Task: estimate the DFT-r2SCAN result for Mg6BiSbN (F-43m).
Answer: density of electronic states g(E) within roughly 0.2 eV on either side of the Fermi level 0.451 states/eV per atom

Q: What does DFT-PBEsol give for ZrAl3-type Pd3In (ε_biax = +0.5% in the (001) plane) (remark: doubtful: the average over energy may be far from the value at the Fermi level itself, and can even change the other way)?
A: The density of electronic states g(E) within roughly 0.2 eV on either side of the Fermi level is 0.498 states/eV per atom.

Q: What does DFT-r2SCAN give for tetragonal AgCu2Cl4 (P-42m) (at 4 gigapascals) (remark: doubtful: the average over energy may be far from the value at the Fermi level itself, and can even change the other way)?
A: The density of electronic states g(E) within roughly 0.2 eV on either side of the Fermi level is 0.979 states/eV per atom.

Q: What does DFT-r2SCAN give for tetragonal Ge2Zn2STe3 (P4/mmm)?
A: The density of electronic states g(E) within roughly 0.2 eV on either side of the Fermi level is 0.185 states/eV per atom.

Task: estimate the SCAN result for CV2 (P-3m1) (remark: doubtful: the average over energy may be far from the value at the Fermi level itself, and can even change the other way).
Answer: density of electronic states g(E) within roughly 0.2 eV on either side of the Fermi level 0.420 states/eV per atom

Task: estimate the DFT-r2SCAN result for tetragonal Ru5Pt4 (I4/mmm) (+3% uniaxial deformation along [110], cell otherwise fixed).
Answer: density of electronic states g(E) within roughly 0.2 eV on either side of the Fermi level 0.890 states/eV per atom, strain energy Es 18.33 meV/atom and uniaxial stress σ (positive in tension) 13.20 GPa

Task: estimate the TPSS result for tetragonal RhAg3Pd2 (P4/mmm).
Answer: density of electronic states g(E) within roughly 0.2 eV on either side of the Fermi level 0.779 states/eV per atom, spin polarisation of the electronic states near the Fermi level -38.26 % and maximum local spin moment 0.816 μ_B

Q: What does BEEF-vdW give for Pd8Te (I4/mmm) (+2.25% uniaxial strain along [110])?
A: The density of electronic states g(E) within roughly 0.2 eV on either side of the Fermi level is 1.022 states/eV per atom.

Q: What does MGGAC give for hexagonal RuGa2Al6 (P-62m)?
A: The density of electronic states g(E) within roughly 0.2 eV on either side of the Fermi level is 0.217 states/eV per atom.

Task: estimate the rev-vdW-DF2 result for rhombohedral Cu2MoCl6 (R-3) (+1.5% (0001) biaxial strain, out-of-plane dimension fixed).
Answer: density of electronic states g(E) within roughly 0.2 eV on either side of the Fermi level 0.502 states/eV per atom, spin polarisation of the electronic states near the Fermi level 99.99 %, maximum local spin moment 1.755 μ_B, strain energy Es 1.329 meV/atom and mean in-plane normal stress in the tension-positive convention 0.907 GPa

Task: estimate the DFT-r2SCAN result for trigonal ZnAsP (P3m1).
Answer: density of electronic states g(E) within roughly 0.2 eV on either side of the Fermi level 0.307 states/eV per atom and average Fermi velocity 9.080 10⁵ m/s

Task: estimate the DFT (LDA) result for Au2Pb5 (R-3m) (at 1 GPa).
Answer: density of electronic states g(E) within roughly 0.2 eV on either side of the Fermi level 0.528 states/eV per atom

Task: estimate the revTPSS result for tetragonal Au3Mg (I4/mmm).
Answer: density of electronic states g(E) within roughly 0.2 eV on either side of the Fermi level 0.295 states/eV per atom and average Fermi velocity 11.63 10⁵ m/s

Task: estimate the WC result for orthorhombic LiCuAg3Zn4 (Imm2) (ε_biax = +1.5% in the (010) plane).
Answer: density of electronic states g(E) within roughly 0.2 eV on either side of the Fermi level 0.272 states/eV per atom

Task: estimate the DFT-PBEsol result for Ag3BiSe4 (I-42m).
Answer: density of electronic states g(E) within roughly 0.2 eV on either side of the Fermi level 0.558 states/eV per atom

Task: estimate the DFT-r2SCAN result for Zr2Pt2GaAl (P-6m2).
Answer: density of electronic states g(E) within roughly 0.2 eV on either side of the Fermi level 0.572 states/eV per atom

Q: What does DFT-PBEsol give for VTiSi4 (F222) (+1.5% biaxial strain in the (001) plane)?
A: The density of electronic states g(E) within roughly 0.2 eV on either side of the Fermi level is 0.335 states/eV per atom, the strain energy Es is 6.565 meV/atom and the mean in-plane normal stress in the tension-positive convention is 5.143 GPa.

Q: What does DFT-r2SCAN give for orthorhombic Ta3B4 (Immm) (uniaxially strained by +0.75% along [001])?
A: The density of electronic states g(E) within roughly 0.2 eV on either side of the Fermi level is 0.249 states/eV per atom, the strain energy Es is 0.910 meV/atom and the uniaxial stress σ (positive in tension) is 3.788 GPa.

Task: estimate the DFT-PBEsol result for A15 trichromium silicide (ε_biax = +3% in the (001) plane).
Answer: density of electronic states g(E) within roughly 0.2 eV on either side of the Fermi level 0.729 states/eV per atom, strain energy Es 31.97 meV/atom and mean in-plane normal stress in the tension-positive convention 15.09 GPa

Task: estimate the rVV10 result for hexagonal ditungsten trinitride (uniaxially strained by +2.4% along [0001]).
Answer: density of electronic states g(E) within roughly 0.2 eV on either side of the Fermi level 0.407 states/eV per atom, strain energy Es 1.910 meV/atom and uniaxial stress σ (positive in tension) 1.966 GPa

Task: estimate the DFT-PBEsol result for orthorhombic SrCu2O3 (Cmmm) (+3.6% shear deformation between [001] and [010]).
Answer: density of electronic states g(E) within roughly 0.2 eV on either side of the Fermi level 0.312 states/eV per atom, strain energy Es 0.993 meV/atom and σ_shear 0.674 GPa

Q: What does DFT-PBEsol give for tetragonal Nb2Co3Al (P4/mmm) (+4.5% (110) biaxial strain, out-of-plane dimension fixed)?
A: The density of electronic states g(E) within roughly 0.2 eV on either side of the Fermi level is 0.986 states/eV per atom, the strain energy Es is 67.56 meV/atom and the mean in-plane normal stress in the tension-positive convention is 16.98 GPa.

Q: What does DFT-r2SCAN give for tetragonal LaOs2Zn2C (P4/mmm)?
A: The density of electronic states g(E) within roughly 0.2 eV on either side of the Fermi level is 0.531 states/eV per atom.

Task: estimate the DFT (LDA) result for trigonal Rh3CuAl2 (P3m1).
Answer: density of electronic states g(E) within roughly 0.2 eV on either side of the Fermi level 0.566 states/eV per atom